DFT-r2SCAN run on F at the Σ3 (112)[1-10] twin (coherent, symmetric tilt) in bcc W, 1.36 solute atoms per nm² (remark: this method missed its lab check) finished: segregation energy at the most favorable segregation site, referenced to the lowest-energy bulk W site (negative means segregation is favorable) = -1.15 eV